Bi2FeGaO6 in P1; r2SCAN+U; density: 7.95 g/cm3; E_compound − E_competing phases: 20 meV/atom
inverse spinel magnesium gallate in Imma; HSE06 with spin-orbit coupling, on the junction's k-mesh; computed Eg of the junction material (with SOC): 4.55 eV
BiScS3 in P2_1/m; r2SCAN+D4; density: 4.82 g/cm3; E_compound − E_competing phases: 58 meV/atom
Zn3SbI2Cl in Pm; hybrid DFT (HSE06); HSE06 density-of-states hole mass mdh: 0.69 mₑ; HSE06 electron DOS mass: 0.25 mₑ; valence band complexity factor Nv*K* from HSE06: 3.0; minimum effective mass of holes over all directions at the HSE06 level: 0.13 mₑ; HSE06 hole effective mass along the heaviest direction: 2.74 mₑ; smallest HSE06 direct gap between the top two valence bands near the band edge: 0.87 eV
orthorhombic zinc silicon nitride; perturbation theory (r2SCAN); electronic dielectric constant supplied to AMSET: 4.8
cesium tetrachloroaurate in C2/c; rev-vdW-DF2; cell volume per atom: 31.3 Å3/atom
LuBiO3 in R3c; r2SCAN+rVV10; cell volume per atom: 14.9 Å3/atom
Gd3As2Te in P-3m1; DFT (r2SCAN); formation energy per atom: -1.75 eV per atom
AgInGeSe4 in I-4; MPB, on r2SCAN with the gap of HSE06; minimum waveguide pitch (two guides, λ = 1310 nm): 1150 nm
BaMnTeO6 in P312; Boltzmann equation in r2SCAN; fraction of the phonon thermal conductivity carried by interband tunneling at 300 K (r2SCAN BTE): 1.74 %; mean relative phonon linewidth at 300 K (BTE, r2SCAN): 0.90 %
Al2MoO6 in P4_2/mnm; hybrid DFT (HSE06); HSE06 BTE lattice thermal conductivity κL in the best-conducting direction at 300 K: 10.40 W m-1 K-1
B2 ScIr in Pm-3m; r2SCAN, from the Fermi surface; mean intraband plasma frequency: 3.57 eV